DFT results

In experiments on InSe (layered), the smallest direct gap is 1.42 eV (optical). In experiments on InSe (γ, R3m), the band gap is 1.25 eV (single crystal, 298 K, PL peak energy, exfoliated multilayer flake about 20 nm thick, photoluminescence). Within HSE06, InSe (indium(II) selenide) (space group I4/mmm) is found to have a calculated least direct gap of 1.38 eV and a calculated band gap with spin-orbit coupling of 0.08 eV.